Calculated properties

When BaZnPb intermetallic (P6₃/mmc) is calculated with hybrid DFT (HSE06), the calculated HOMO-LUMO energy gap ΔEHL is 0.120 eV.
We ran DFT (r2SCAN) on the (112̄0) surface of C₂N₂TaTi₃ (R3̄m) (6.1 Å thick film) and found that its average nearest-neighbour interatomic distance is 2.024 Å, its slab thickness between the outermost nuclei is 4.678 Å and its shortest nearest-neighbor distance is 1.974 Å.
We ran DFT (r2SCAN) on the rubidium sodium bismuth arsenide Rb₈Na₄BiAs₃ (Imm2) and found that its compression modulus is 14 GPa.
When Bi_Pt in Pt₂Al₃ intermetallic (P3̄m1) (substitution level 1/12) is calculated with hybrid DFT (HSE06), the electronic density of states near the Fermi level (within about 0.4 eV) is 0.196 states/eV per atom.
When the (101̄0) surface of NbAu₂ intermetallic (P6/mmm) (12.0 Å thick film) is calculated with WC, the electronic density of states near the Fermi level (within about 0.2 eV) is 0.867 states/eV per atom.
We ran DFT-LDA on Ge substituting for P (site 2 of 5) in In4Ga2P5As (Cm) (1 in 15) (remark: doubtful: it includes the strain energy of another functional's geometry) and found that its substitution energy E_sub is 1.5 eV.
We ran HSEsol on the (10-10) surface of CdCo2F6 (P-31m) (17.9 Å film) (remark: doubtful: it includes the strain energy of another functional's geometry) and found that its surface energy γ is 0.8 J/m².
We ran DFT (r2SCAN) on As_Bi in BiNO₅Sr (P1) (substitution level 1/4) and found that its substitution energy E_sub is 0.4 eV.
We ran DFT (r2SCAN) on Sn substituting for Al (site 1 of 2) in In2AlAs3 (Pm) (1 in 4) (remark: doubtful) and found that its substitution energy E_sub is 1.6 eV.
When ordered Cs₀.₅Rb₀.₅CdSb₀.₂₅As₀.₇₅ (I4mm) is calculated with vdW-DF-cx (remark: doubtful: the gap is so narrow that the bands may be crossed or inverted), the calculated VBM–CBM gap is 0.1 eV.
We ran r²SCAN+rVV10 on Cr substituting for W in Ti2WMoTe8 (P-6m2) (1 in 4) and found that its electronic density of states near the Fermi level (within about 0.4 eV) is 0.331 states/eV per atom, its spin polarization P close to the Fermi level is -6.88 %, its total spin magnetic moment of the cell is 0.169 μ_B and its largest atomic spin magnetic moment is 2.603 μ_B.
When Ga_Tl in silver copper thallium chloride AgCuTl₂Cl₆ (I4/mmm) (substitution level 1/8) is calculated with hybrid DFT (HSE06) (remark: doubtful: it includes the strain energy of another functional's geometry), the substitution energy E_sub is 1.1 eV.